Task: estimate the rev-vdW-DF2 result for the (111) surface of L12 Mn3Sb (space group #221) (8.7 Å thick film).
Answer: N(E) within ~0.2 eV of E_F 1.373 states/eV per atom, spin polarization around the Fermi energy -29.06 % and maximum spin magnetic moment on a single atom 2.974 μB

Q: What does PBEsol give for the (100) surface of CoFeGe2Sc (space group #119) (7.7 Å thick film) (remark: doubtful)?
A: The N(E) within ~0.2 eV of E_F is 0.849 states/eV per atom, the spin polarization around the Fermi energy is 13.33 % and the maximum spin magnetic moment on a single atom is 2.111 μB.

Q: What does HSE06 give for the (110) surface of AgCu2La8 (space group #12) (9.9 Å thick film)?
A: The N(E) within ~0.2 eV of E_F is 0.930 states/eV per atom.

Task: estimate the rMS-RPBEl result for a (101)-oriented film of AuIrSn4 (thickness ≈ 11 Å, indexed as {111} in the underlying cubic cell, Ge substituted for the outermost Sn).
Answer: N(E) within ~0.2 eV of E_F 0.395 states/eV per atom